Formula; Case; Functional; Remark; Ground-state IAO charge of C [e]
SiO2/4H-SiC stack with (0001) and (000-1) interfaces; "C atom (bonded to 3 Si at 1.84 to 1.90 Å and 1 Sb at 2.14 Å; bonded to the added Sb; 1.4 Å into the 4H-SiC from the interface at the Si face (0001) of 4H-SiC) at a Si dangling bond (backed by three C) with Sb in place of the Si (charge 0; 0.3 Å into the 4H-SiC from the interface at the Si face (0001) of 4H-SiC) in a stack"; hybrid DFT (HSE06); one small model of the interface; -1.04